Calculated properties

Calculations on brittle cleavage parallel to the (01$\bar{1}$2) crystallographic plane of WC [P$\bar{6}$m2] (WC prototype) with r²SCAN (remark: this method missed its lab check; r2SCAN probably overstates the clean faces' magnetism; leaves out plastic flow and lattice trapping) yield a Griffith fracture toughness K_Ic (min. over crack front orientations) of 2.54 MPa m^0.5 and an ideally brittle (Griffith) mode I toughness, maximised over crack front orientation of 2.59 MPa m^0.5. With r²SCAN, we obtain for an O atom (bonded to 4 Zn; 3.82 Å from the defect) at an O vacancy (charge +2; the missing O was bonded to 4 Zn; nearest metals Zn at 2.1 Å, Zn at 2.6 Å, Zn at 2.7 Å, Zn at 2.8 Å and Zn at 3.4 Å) in non-crystalline Ga-Zn oxide of metal composition Ga:Zn = 1:5 (remark: not checked against measurements; a learned potential made the glass; without the cell's charged background, about 0.2 eV higher per unit of positive charge; with the core hole its sign may differ) an O 1s binding energy shift in the initial-state approximation, relative to the O mean in the pristine film of 0.22 eV and a change in the atom's initial-state O 1s binding energy on introducing the defect of 0.30 eV.